First-principles data

Crystal  Space group  Case  Theory  Result
In₂Al₂P₃As  R3m, no. 160  -  MACE-MPA-0 (machine-learned potential)  formation enthalpy -0.37 eV per atom
chalcopyrite MgSiAs₂  -  -1% biaxial strain parallel to (110)  DFT (PBEsol)  atomic volume 23.1 Å^3/atom
GaBP₂  P4̄m2, no. 115  external pressure of 4 GPa  DFT (r2SCAN)  lattice parameter a 3.449 Å; c-axis length 5.098 Å; ρ_calc 3.902 g cm⁻³; mean nearest-neighbour distance 2.090 Å; minimum first-shell coordination distance d_min of P 2.030 Å; longest center-to-vertex distance in the P coordination polyhedron 2.271 Å
θ-TaN  P-6m2  -  DFT (PBEsol)  θD from elastic constants 616.3 K